{"formula": "O vacancy near the interface of monoclinic HfO₂(001) on amorphous SiO₂", "case": "3.5 Å into monoclinic HfO₂ from interface 2, site bonded to 3 Hf", "xc": "HSE06", "remark": "one site in one model; a nearby site is lower; a lower state of another sort isn't counted; this method missed its lab check", "vertical level above valence band of monoclinic HfO2 (charge +1 to 0) [eV]": 5.12, "relaxation energy after the vertical transition (charge +1 to 0) [eV]": 1.07, "vertical level above valence band of monoclinic HfO2 (charge 0 to +1) [eV]": 2.90, "relaxation energy after the vertical transition (charge 0 to +1) [eV]": 1.16, "mass-weighted displacement ΔQ between the charge states (+1/0) [amu^½ Å]": 4.1}